Calculated properties

When Mg$_{2}$GeSe$_{4}$ [I-42m] is calculated with PET-OMat-S (machine-learned potential) (remark: without LO-TO splitting), the highest zone-center phonon is 277 cm⁻¹.
We ran Stillinger-Weber (force field) on Zn$_{4}$S$_{2}$SeTe [Pm] (remark: without LO-TO splitting) and found that its highest zone-center phonon is 436 cm⁻¹.